DFT results

According to DFT (LDA), GeSi2O6 (space group C2) (+1.2% uniaxial strain along [001]) has an atomic volume of 12.2 Å^3/atom.
At the SevenNet-0 (machine-learned potential) level, Mg3Hg2S4Se (space group R3m) (+1% equibiaxial strain in (0001)) shows an atomic volume of 25.6 Å^3/atom.